First-principles data

compound	system	theory	remark	energy (enthalpy) relative to AbBcBbA BcCaCcB stacking [meV per unit cell]	vertical distance between the nearest atomic planes of adjacent layers [angstrom]
parallel bilayer of MoSi2N4 in AbBcBbA AbBcBbA stacking	1 GPa out-of-plane compression, bottom-to-top site notation, anions capitalized	r²SCAN+rVV10	not checked against measurements	84.80	3.360
a parallel bilayer of WSi2N4 midway between AbBcBbA BcCaCcB and AbBcBbA CaAbAaC stacking	under a vertical pressure of 1 GPa, sites lettered from the bottom, anions in capitals	optB86b-vdW	not checked against measurements	15.49	2.975